First-principles data

wurtz-stannite AgCd2GaSe4 (space group Pmn21) / r²SCAN+D4 / electron band mass: 0.10 m_0
Pd2CuSn4 (space group R-3m), at 3 gigapascals / DFT-PBEsol / lowest zone-center optical phonon frequency (negative if imaginary): 56.95 cm-1
BaGeAs (space group P-6m2) / DFT-HSE06 (remark: doubtful) / electronic DOS in a window of about ±0.2 eV centered on the Fermi energy: 0.340 states/eV per atom / avg. Fermi velocity vF: 8.149 10⁵ m/s
HfGe (space group Fm-3m) / DFT-r2SCAN / volume: 19.9 A^3/atom
Ca2TeF2 (space group Fmmm) / DFT (LDA) / volume: 18.2 A^3/atom
ordered Sn0.6Si0.4 (space group Imm2), -0.5% [010] uniaxial strain / SevenNet-l3i5 (machine-learned potential) / strain energy: 0.132 meV per atom / σ_uniaxial (tensile > 0): -0.289 GPa
Ba4O3 (space group P-43m) / BEEF-vdW (remark: doubtful: the gap is so narrow that the bands may be inverted) / electron band mass: 0.26 m_0
Sc2SSeH2 (space group P-3m1) / DFT-PBEsol (remark: doubtful) / static dielectric constant ε0: 21.3
chalcopyrite ZnSnAs2 (space group I-42d), -1% biaxial strain in the (001) plane / DFT-PBEsol / strain energy: 1.401 meV per atom / average in-plane normal stress (+ tensile, − compressive): -0.916 GPa
epsilon-tetramanganese nitride, +1% [001] uniaxial strain / DFT-HSE06 / lowest zone-center optical phonon frequency (negative if imaginary): 189.4 cm-1
NaGeSb (space group P63mc), +1% biaxial strain in the (0001) plane / DFT-r2SCAN / strain energy: 1.407 meV per atom / average in-plane normal stress (+ tensile, − compressive): 0.799 GPa
LaTi2PdIr (space group I4mm) / MACE-MPA-0 (machine-learned potential) / elastic constant C44: 12.36 GPa / Poisson's ratio from the Hill-averaged bulk and shear moduli: 0.426 / polycrystalline P-wave velocity: 3.830 km s⁻¹ / transverse elastic wave velocity in the polycrystal: 1.379 km s⁻¹ / ΘD (elastic): 169.7 K